DFT (r2SCAN) predicts that the recoil ejection of SiH3 from the surface of initially clean Si(100)-p(2×2) (asymmetric dimers) with 13.5 H/nm² added (whole SiH3 group kicked along the outward surface normal, 1 Si–Si bond to the surface, group's Si atom 0.90 Å below the topmost atom, 1.18 nm² cell, 0 K) (remark: Bader's method divides the host's own bonds unreliably) has a Bader charge of the kicked Si (before the kick) of 1.96 e and a mean Bader charge of the Si bonded to it (before the kick) of 0.59 e.